First-principles data

Calculations on the (100) surface plane of Pb4SnSe5 (I4/mmm) (4.3 Å thick film) with DFT-PBE yield an E_vac − E_CBM of 3.1 eV.
Calculations on cubic SrTiO3 (Pm-3m) with DFT-PBEsol yield a bulk elastic modulus of 186 GPa. In experiments on it, the bulk modulus is 174.1 GPa (perovskite, cubic, 298 K, adiabatic, from single-crystal elastic constants, ultrasonic pulse).
Calculations on the (11-20) surface of Si2GeSn (R3m) (8.2 Å film, hydrogen-capped) with DFT-PBEsol yield a nucleus-to-nucleus film thickness excluding hydrogen atoms of 6.321 Å and a closest contact distance among atoms other than hydrogen of 2.395 Å.
With SevenNet-l3i5 (machine-learned potential), we obtain for In3SbBi2 (P3m1) a shear modulus (VRH average) of 10.56 GPa, an isotropic Young's modulus in the Voigt–Reuss–Hill (VRH) scheme of 29.15 GPa, a C11 of 55.33 GPa, a C12 of 33.30 GPa, a C13 of 31.88 GPa and a C33 of 60.20 GPa.
Calculations on the (10-10) surface plane of alpha-Ta2C (13.4 Å thick film) with DFT (LDA) (remark: doubtful: it includes the strain energy of another functional's geometry) yield a γ_surf of 4.0 J/m^2.
Calculations on the (001) surface plane of ZrAs2 (Pnma) (13.5 Å thick film) with DFT-PBE (remark: doubtful) yield a density of states within about 0.2 eV of the Fermi energy of 0.102 states/eV per atom.
Calculations on the (110) surface plane of B11 TiAg (8.1 Å thick film) with WC yield a density of states within about 0.2 eV of the Fermi energy of 1.147 states/eV per atom.
Calculations on ordered Ga0.25In0.75N (P-43m) with PBE+D3 yield a calculated energy separation between the highest filled and lowest empty states of 0.000 eV.
With HSE06@PBE, we obtain for the (11-20) surface plane of Ca3SSe2 (P-6m2) (6.1 Å thick film) a calculated band gap E_g of 2.8 eV.
With LAK, we obtain for ordered Ta0.75Nb0.25C (I4/mmm) a density of states within about 0.4 eV of the Fermi energy of 0.298 states/eV per atom.
With DFT-PBEsol, we obtain for orthorhombic NiGe (Pnma) (remark: doubtful: it includes the strain energy of another functional's geometry) a ΔE_f of -0.4 eV atom⁻¹.
With rev-vdW-DF2, we obtain for a nanosheet of TiPt2S2Se4 (Cm) (2L) (remark: doubtful) an E_vac − E_CBM of 5.3 eV.